Computed values

r2SCAN+rVV10 gives a surface Si atom (bonded to 4 Ni and Si, and to N of the adsorbate; level with the adsorbate-free surface's top heavy atom) beside intact adsorbed N2O on clean NiSi(010) surface (indexed in Pnma with b as the shortest axis) (adsorbed at an areal density of 0.89/nm²) (remark: the thin slab distorts; the surface is metastable, as it has a lower form; at best metastable, as a reacted form is lower; a bond of the surface opens) a shortest Si-Ni bond distance of 2.24 Å, a distance from Si to its farthest bonded Ni neighbor of 2.49 Å, a bond distance R(Si–Si) of 2.50 Å and a bond length between surface Si and adsorbate N of 1.86 Å.